Within WC, CuZnHgBSe4 (space group C2, No. 5) (remark: doubtful: it includes the strain energy of another functional's geometry) is found to have a CuHg2BSe4–CuZn2BSe4 mixing energy (I-4 endmembers as reference) of -10.92 meV atom⁻¹. Cu2ZnHg3B2Se8 (space group C2, No. 5) was studied in WC (remark: doubtful: it includes the strain energy of another functional's geometry), where its CuHg2BSe4–CuZn2BSe4 mixing energy (I-4 endmembers as reference) equals -0.814 meV atom⁻¹.